Computed values

r2SCAN on r2SCAN+rVV10 geometries gives a surface F atom (bonded to Hf; 0.5 Å below the adsorbate-free surface's top heavy atom) beside intact adsorbed BF3 on fluorinated monoclinic HfO₂(1̄11) surface (18.3 F/nm²) (at a coverage of 0.76/nm²) (remark: the surface is metastable, as it has a lower form; a bond of the surface opens) a Bader charge of F (ground state) of -0.68 e and a Bader charge of F (with the core hole, counting its charge) of 0.05 e.
r2SCAN predicts that an additional F atom in a-W₄N (single supercell, highest TS on the easiest percolation path, d(W) = 2.05, 2.07, 2.50 Å) (remark: a learned potential made the glass) has a Bader charge of F of -0.81 e, a rough partial volume of F of 14.1 Å³ and a largest displacement of a host atom (one of W) of 0.92 Å.
r2SCAN on r2SCAN+rVV10 geometries predicts that an F atom (in C2F2; bonded to C; F-C 1.35 Å) of reacted hexafluorobutadiene (split into C2F3 (on N and Si), C2F2 (on N and Si) and F (on Si)) on bare β-Si3N4(0001) (coverage 0.67 per nm²) (remark: the surface is metastable, as it has a lower form; other products may be lower) has a Bader charge of F (ground state) of -0.65 e, a Bader charge of F (with the core hole, counting its charge) of 0.07 e and an adsorbate's gain of Bader electrons with the core hole (which overstates the charge transfer) of 0.36.
r2SCAN predicts that F migration by the interstitial mechanism in NiSi2 [Fm-3m] (at the highest saddle for diffusion in three dimensions, F next to 2 Si and 1 Ni) has a Bader charge of F of -1.01 e and a Bader volume of F of 9.1 Å³.
r2SCAN on r2SCAN+rVV10 geometries gives an F atom (bonded to Ti of the surface; one of 2 alike) of reacted XeF2 (split into Xe (with no bond to the surface) and 2 × F (on Ti)) on TiO₂(001) (anatase, hydroxylated, terminal OH at 4.7 nm⁻²) (at a coverage of 0.78/nm²) (remark: the real surface's full reconstruction is left out; other products may be lower) a Bader charge of F (ground state) of -0.62 e, a Bader charge of F (with the core hole, counting its charge) of 0.04 e, an adsorbate's gain of Bader electrons with the core hole (which overstates the charge transfer) of 0.32 and a range of the initial-state F 1s shifts over the like atoms (highest less lowest) of 0.16 eV.
r2SCAN on r2SCAN+rVV10 geometries gives an F atom (bonded to 2 In of the surface; F-surface In 2.20 to 2.24 Å; one of 2 alike) of reacted NF3 (split into NO (with O from the slab, on O) and 3 × F (on In)) on pristine bixbyite-type In₂O₃(111) (at a coverage of 0.56/nm²) (remark: other products may be lower) a Bader charge of F (ground state) of -0.78 e, a Bader charge of F (with the core hole, counting its charge) of -0.03 e, an adsorbate's gain of Bader electrons with the core hole (which overstates the charge transfer) of 0.24 and a range of the initial-state F 1s shifts over the like atoms (highest less lowest) of 0.25 eV.
r2SCAN gives a Mg_{Si}-Fᵢ pair in 4H-SiC (4H polytype, charge -1, on the Si site with 4 C at 1.88 to 1.89 Å, atom: F with 1 C at 1.44 Å and 1 Mg at 1.77 Å, part of the defect) a Bader charge of F (ground state) of -0.75 e.
r2SCAN on r2SCAN+rVV10 geometries predicts that an F atom (bonded to Si of the surface; one of 2 alike) of reacted F2 (split into 2 × F (on Si)) on Si₀.₅Ge₀.₅(100)-p(2×2) (clean, asymmetric-dimer model) (at a coverage of 0.82/nm²) (remark: one random arrangement of the alloy; other products may be lower) has a Bader charge of F (ground state) of -0.86 e, a Bader charge of F (with the core hole, counting its charge) of -0.06 e, an adsorbate's gain of Bader electrons with the core hole (which overstates the charge transfer) of 0.19 and a range of the initial-state F 1s shifts over the like atoms (highest less lowest) of 0.33 eV.
r2SCAN on r2SCAN+rVV10 geometries predicts that an F atom (bonded to Zr of the surface) of reacted SiMe3F (split into C3H9Si (on O) and F (on Zr)) on bare (1̄11) surface of monoclinic ZrO₂ (at a coverage of 0.75/nm²) (remark: other products may be lower) has a Bader charge of F (ground state) of -0.78 e, a Bader charge of F (with the core hole, counting its charge) of -0.03 e and an adsorbate's gain of Bader electrons with the core hole (which overstates the charge transfer) of 0.21.